r²SCAN run on Mo3NbSc17O36 in No. 1 (remark: the magnetic order is undecided) finished: net spin moment = 0.04 μB per atom
r2SCAN for the defects, against the other code's G0W0 band edges run on Ti3La4O12 in No. 148 finished: depth of the n-type pinning level below the G₀W₀ quasiparticle CBM = 0.39 eV
r2SCAN+rVV10 run on NbAs in I41md finished: degree of elongation of the equilibrium particle shape = 1, Wulff shape flatness = 1.02, area fraction of the dominant facet family in the Wulff shape = 27 %, average surface energy of the equilibrium crystal shape = 2.28 J/m², E_form (5 nm NP) = -0.511 eV per atom, equilibrium morphology sphericity = 0.97
r²SCAN run on perovskite-type Rh3ScB, (221) slab finished: electron work function = 4.42 eV
r²SCAN run on andalusite-type Al2GeO5 finished: formation enthalpy = -2.74 eV per atom
r²SCAN run on CuPd3Ca4 in No. 25, H_i defect finished: single-atom hydrogen binding energy in the host = 0.35 eV, lattice volume expansion due to a single hydrogen interstitial = 5.3 Å³, change in total magnetic moment of the cell on adding one H atom = 0.00 μ_B
r²SCAN run on Hf3SrN4 in No. 194 finished: shear modulus μ = 146 GPa, E-modulus = 357 GPa
r2SCAN+rVV10 run on Cs4InI5 in I4 finished: compression modulus = 11 GPa
r2SCAN, harmonic run on Ba2Pd3In5 in Ibam finished: lowest zone-centre optical mode frequency calculated with r2SCAN (negative if imaginary) = 14 cm-1, r2SCAN maximum zone-center phonon frequency without the nonanalytic correction = 170 cm-1, lowest r2SCAN phonon frequency at zone-boundary points q = G/2 (negative if imaginary) = -16 cm-1, softest unstable phonon frequency calculated with the r2SCAN functional (negative, or 0 if there is none) = -16 cm-1, highest phonon frequency calculated with r2SCAN = 171 cm-1
r²SCAN run on LaZn3Ge in Cmcm, interstitial H finished: single-atom hydrogen binding energy in the host = -0.19 eV, lattice volume expansion due to a single hydrogen interstitial = 3.4 Å³, change in total magnetic moment of the cell on adding one H atom = 0.00 μ_B
HSE run on MoCa2O4 in No. 61 finished: calculated band gap E_g = 1.69 eV
r²SCAN run on Al3BeHf2 in No. 166 finished: formation enthalpy = -0.46 eV per atom